* wurtzite aluminum nitride, P replacing Al: DD-RSH-CAM transition level above valence band (+2/0) 4.65 eV, transition level below conduction band (+2/0) 1.75 eV, transition level above valence band (0/-2) 5.33 eV, transition level below conduction band (0/-2) 1.07 eV
* N_O in amorphous In-Ga-Zn-O (In:Ga:Zn = 10:1:1), at an O site originally bonded to In at 2.11 Å, In at 2.18 Å, In at 2.20 Å, In at 2.44 Å: r2SCAN meta-GGA (remark: a learned potential made the glass; not checked against measurements, and a related check on crystals missed; one site in one model) transition level above valence band (+1/-1) 0.90 eV
* rutile GeO2 (space group P42/mnm), interstitial H: r2SCAN with HSE06 band edges + a hydrogenic model with r2SCAN's band mass (remark: the host's gap may be too narrow) transition level above valence band (+1/0) 3.73 eV, transition level below conduction band (+1/0) 0.02 eV
* β-silicon carbide, Al replacing C: DD-RSH-CAM (remark: a charge may not be stable; this method missed its lab check) transition level above valence band (+3/+2) 0.88 eV, transition level below conduction band (+3/+2) 1.56 eV, transition level above valence band (+2/+1) 1.07 eV, transition level below conduction band (+2/+1) 1.38 eV